compound; space group; case; functional; result
NPY2; R-3m; uniaxial ε_[1-100] = +1.6%, ε_⊥ = 0; DFT-PBEsol; "mean nearest-neighbor separation 2.563 Å; shortest Y–neighbor distance in the first coordination shell 2.502 Å; longest Y bond length in the first coordination shell 2.748 Å"
Ga6N8SiZn; P-42m; sheared by +2.4% between the [110] and [001] axes; DFT-PBEsol; "mean nearest-neighbor separation 1.867 Å; shortest Si–neighbor distance in the first coordination shell 1.768 Å; longest Si bond length in the first coordination shell 1.779 Å"
bismuth oxyselenide; I4/mmm; sheared by +1.5% between the [100] and [001] axes; DFT-PBE; "mean nearest-neighbor separation 2.521 Å; shortest Se–neighbor distance in the first coordination shell 3.287 Å; longest Se bond length in the first coordination shell 3.925 Å"
FeNi3B4; Pm; +1.8% shear strain between [010] and [001]; DFT-PBEsol; "mean nearest-neighbor separation 1.933 Å; shortest B–neighbor distance in the first coordination shell 1.777 Å; longest B bond length in the first coordination shell 1.816 Å"
aluminium monosulfide; -; nanosheet, with the lattice vectors of GaS; DFT-r2SCAN; "mean nearest-neighbor separation 2.318 Å; distance between the outermost atomic planes 4.645 Å; mean Al-site bond distance (CN = 4) 2.384 Å"
D022 niobium trialuminide; I4/mmm; sheared by +2.25% between the [110] and [001] axes; DFT-PBEsol; "mean nearest-neighbor separation 2.700 Å; shortest Al–neighbor distance in the first coordination shell 2.696 Å; longest Al bond length in the first coordination shell 2.896 Å"
W3Ag; P2/m; +3% biaxial strain in the (010) plane, other dimensions held; DFT-PBE; "mean nearest-neighbor separation 2.739 Å; shortest W–neighbor distance in the first coordination shell 2.643 Å; longest W bond length in the first coordination shell 3.498 Å"
ordered InP0.5Sb0.5; P-4m2; sheared by +1.2% between the [100] and [001] axes; DFT-PBEsol; "mean nearest-neighbor separation 2.640 Å; shortest P–neighbor distance in the first coordination shell 2.594 Å; longest P bond length in the first coordination shell 2.600 Å"
α-TeO2; P41212; +3% biaxial strain in the (100) plane, other dimensions held; DFT-PBEsol; "mean nearest-neighbor separation 1.909 Å; shortest O–neighbor distance in the first coordination shell 1.909 Å; longest O bond length in the first coordination shell 2.143 Å"
columbium carbide; P-6m2; with the lattice vectors of WC; DFT-PBEsol; "mean nearest-neighbor separation 2.191 Å; mean Nb-site bond distance (CN = 6) 2.191 Å"
indium monoantimonide-I; -; uniaxial ε_[001] = +1%, ε_⊥ = 0; DFT-PBE; "mean nearest-neighbor separation 2.883 Å; shortest In–neighbor distance in the first coordination shell 2.883 Å; longest In bond length in the first coordination shell 2.883 Å"
YZnSn; Imma; on the lattice of YZnPb; DFT-PBE; "mean nearest-neighbor separation 2.998 Å; mean Sn-site bond distance (CN = 12) 3.236 Å"